t-HfO₂:Ni (P42/nmc) with 9.38% Ni on the cation sublattice and 4.69% charge-compensating V_O on the O sublattice, σ = 0, single SQS configuration, Hf₂₉Ni₃O₆₁
functional: HSE06
remark: not checked against measurements; the tetragonal cell is distorted, and is tetragonal only on average
calculated band gap (counting any defect levels): 4.62 eV

rock salt-type AlN:Mg,Ta (4.17% Mg, 2.08% Ta, relative to all cations), σ = 0, single SQS configuration, Al₄₅Mg₂TaN₄₈
functional: r2SCAN+rVV10
remark: the same calculation in HSE06 missed its lab check
calculated band gap (counting any defect levels): 2.55 eV

wurtzite Al0.75Sc0.25N with Gd on 2.08% of the cation sites, stress-free, one quasi-random Al35Sc12GdN48 cell
functional: HSE06 on r2SCAN+rVV10 geometries
remark: this method missed its lab check; 4f levels left out
calculated band gap (counting any defect levels): 4.75 eV

Ga-Nb co-doped m-Hf₀.₅Zr₀.₅O₂ (P21/c), 12.5 cat% Ga and 12.5 cat% Nb, σ = 0, single SQS configuration, Hf₁₂Zr₁₂Ga₄Nb₄O₆₄
functional: LDA
remark: not checked against measurements
calculated band gap (counting any defect levels): 2.86 eV

tetragonal (P42/nmc) ZrO2 with Ca on 3.12% of the cation sites and compensating vacancies on 1.56% of the O sites, clamped to the polar phase's (111) plane at -3% biaxial strain, in its own lowest orientation, one quasi-random Zr31CaO63 cell
functional: HSE06 on r2SCAN+rVV10 geometries
remark: not checked against measurements; the tetragonal cell is distorted, and is tetragonal only on average
calculated band gap (counting any defect levels): 5.53 eV

perovskite CaTiO3 with 4 Hf for Ti in 8 formula units, one quasi-random cell, stress-free, space group P1
functional: r2SCAN+rVV10
remark: not checked against measurements
calculated band gap: 3.36 eV

Pca2₁ HfO₂ with 6.25% Al on cation sites and 3.12% F on anion sites, cell relaxed to zero stress, single Hf₃₀Al₂O₆₂F₂ SQS, all units switched together via the tetragonal structure
functional: HSE06 on r2SCAN+rVV10 geometries
remark: the tetragonal structure is distorted
calculated band gap (at the transition state): 6.32 eV

the 180° domain wall on (100) in polar orthorhombic (Pca21) HfO2, with the tetragonal pattern kept and the polar layers in register, at +2% biaxial strain across the polar axis
functional: r2SCAN+rVV10
remark: not checked against measurements
calculated band gap (of a single domain, on the supercell's k-mesh): 4.97 eV
calculated band gap (with the walls, on the supercell's k-mesh): 4.87 eV
valence band edge relative to a single domain's: 0.04 eV
conduction band edge relative to a single domain's: -0.06 eV

rock salt-type GaN:Ca,Ti (25% Ca, 25% Ti, relative to all cations), σ = 0, single SQS configuration, Ga₂₄Ca₁₂Ti₁₂N₄₈
functional: HSE06 on r2SCAN+rVV10 geometries
remark: this method missed its lab check
calculated band gap (counting any defect levels): 2.65 eV

TiO₂ in the rutile structure with Ti partially replaced by Al and Ta (4 and 4, respectively, in 8 formula units), lowest in energy of the arrangements tried, relaxed to σij = 0, P4̄21m space group
functional: PBEsol
remark: not checked against measurements
calculated band gap: 2.69 eV

scandium-doped wurtzite AlN (27.1% of cation sites), (0001) film with εxx = εyy = +1% in the film plane, one Al₃₅Sc₁₃N₄₈ SQS supercell, all dipoles reversed together via the layered hexagonal structure
functional: HSE06 on r2SCAN+rVV10 geometries
calculated band gap (at the transition state): 2.78 eV

wurtzite AlN with Yb on 25% of the cation sites, stress-free, one quasi-random Al36Yb12N48 cell, lowest unconstrained path found for polarization reversal in 48 formula units
functional: HSE06 on r2SCAN+rVV10 geometries
remark: 4f levels left out
calculated band gap (at the transition state): 4.13 eV

(Ca, Si) co-doped layered hexagonal AlN with 8.33% Ca and 8.33% Si on the cation sites, layers held flat, in-plane cell vectors of the wurtzite phase's (0001) plane scaled by +3% biaxial strain, one special quasi-random Al₄₀Ca₄Si₄N₄₈ cell
functional: HSE06 on r2SCAN+rVV10 geometries
remark: this method missed its lab check
calculated band gap (counting any defect levels): 4.22 eV

wurtzite AlN co-doped with Ca (16.7% of cation sites) and Zr (16.7% of cation sites), zero external stress, single Al₃₂Ca₈Zr₈N₄₈ SQS cell, lowest-lying free (unconstrained) switching path found, 48-f.u. cell
functional: HSE06 on r2SCAN+rVV10 geometries
calculated band gap (at the transition state): 3.06 eV

Pca2₁ HfO₂ with 3.12% Ca on cation sites, compensated by vacancies on 1.56% of O sites, ε = -1% (biaxial), (001) film, Hf₃₁CaO₆₃ SQS supercell, uniform P reversal along the tetragonal-mediated path
functional: HSE06 on r2SCAN+rVV10 geometries
calculated band gap (at the transition state): 5.74 eV

non-polar orthorhombic (Pbcn) HfO2 with Al on 3.12% of the cation sites and Nb on 3.12% of the cation sites, stress-free, one quasi-random Hf30AlNbO64 cell
functional: HSE06 on r2SCAN+rVV10 geometries
remark: not checked against measurements
calculated band gap (counting any defect levels): 5.08 eV

tetragonal (P42/nmc) ZrO2 with Dy on 6.25% of the cation sites and compensating vacancies on 1.56% of the O sites, stress-free, one quasi-random Zr30Dy2O63 cell
functional: HSE06 on r2SCAN+rVV10 geometries
remark: not checked against measurements; 4f levels left out
calculated band gap (counting any defect levels): 5.64 eV

Al–Ti co-doped polar o-phase HfO₂ (Pca2_1) with Al on 12.5% and Ti on 6.25% of cation sites, compensated by vacancies on 3.12% of O sites, σ = 0, single SQS configuration, Hf₂₆Al₄Ti₂O₆₂
functional: HSE06 on r2SCAN+rVV10 geometries
remark: not checked against measurements; the polar phase is strongly distorted
calculated band gap (counting any defect levels): 4.49 eV

Pca2₁ ZrO₂ with 6.25% Y on cation sites, compensated by vacancies on 1.56% of O sites, (001) film with εxx = εyy = -2% in the film plane, one Zr₃₀Y₂O₆₃ SQS supercell, homogeneous reversal, former spacer layers carrying the polarization afterwards and former polar layers acting as spacers
functional: HSE06 on r2SCAN+rVV10 geometries
calculated band gap (at the transition state): 5.08 eV

boron-doped wurtzite AlN (16.7% of cation sites), (0001) film, -2% epitaxial strain, one Al₄₀B₈N₄₈ SQS supercell
functional: HSE06 on r2SCAN+rVV10 geometries
remark: this method missed its lab check
calculated band gap (counting any defect levels): 5.98 eV

(Ca, Hf) co-doped layered hexagonal Al₀.₆₇Sc₀.₃₃N with 2.08% Ca and 2.08% Hf on the cation sites, layers held flat, σ = 0, single SQS configuration, Al₃₀Sc₁₆HfCaN₄₈
functional: HSE06 on r2SCAN+rVV10 geometries
remark: this method missed its lab check
calculated band gap (counting any defect levels): 2.74 eV

antipolar orthorhombic (Pbca) HfO2 with Si on 6.25% of the cation sites, clamped to the polar phase's (001) plane at +2% biaxial strain, in its own lowest orientation, one quasi-random Hf30Si2O64 cell
functional: HSE06 on r2SCAN+rVV10 geometries
remark: not checked against measurements
calculated band gap (counting any defect levels): 5.61 eV

(213̄0) 180° domain wall in wurtzite CuI, IDB* wall with one kink per 2.5 unit cells, moving by kink propagation, +3% biaxial strain in the basal plane
functional: r2SCAN+rVV10
remark: not checked against measurements; small changes of the gap are unreliable
calculated band gap (of a single domain, on the supercell's k-mesh): 1.65 eV
calculated band gap (with the walls, on the supercell's k-mesh): 1.64 eV
valence band edge relative to a single domain's: -0.04 eV
conduction band edge relative to a single domain's: -0.05 eV

scandium-doped wurtzite GaN (50% of cation sites), (0001) film with εxx = εyy = +3% in the film plane, one Ga₂₄Sc₂₄N₄₈ SQS supercell, all dipoles reversed together via the layered hexagonal structure
functional: HSE06 on r2SCAN+rVV10 geometries
calculated band gap (at the transition state): 2.52 eV